Computed values

monoclinic ZrTiF4 (zirconium titanium fluoride) in Pm | vdW-DF3-opt2 | volume 12.7 Å³/atom
BeCdZnS3 in Cm | PET-OMAD-S (machine-learned potential) | volume 19.2 Å³/atom
orthorhombic TiWPtCu intermetallic in Pmmm | DFT (PBEsol) | volume 14.2 Å³/atom
orthorhombic Ba2Au2Zn intermetallic in Immm | PET-OMat-S (machine-learned potential) | volume 31.2 Å³/atom
orthorhombic RuPt5 intermetallic in Cmmm | DFT (PBEsol) | volume 14.7 Å³/atom
tetragonal PtNiIrAl3 intermetallic in P4mm | PET-OMat-S (machine-learned potential) | volume 13.5 Å³/atom
Ba3SSe2 in P-3m1 | WC | volume 34.2 Å³/atom
In3Ga2P3As2 in Imm2 | r²SCANh | volume 24.3 Å³/atom
tetragonal B2PAs in P-4m2 | PET-MAD-S 1.6 (machine-learned potential) | volume 12.6 Å³/atom
Sn2GePb7 in R3m | DFT-LDA | volume 36.7 Å³/atom
trigonal CoNiCuSn2 intermetallic in P3m1, +2% (11-20) biaxial strain | vdW-DF-cx | volume 16.1 Å³/atom
orthorhombic Cu2GeTe3 in Imm2, -1.5% uniaxial strain parallel to [001] | r²SCAN+SOC | volume 26.8 Å³/atom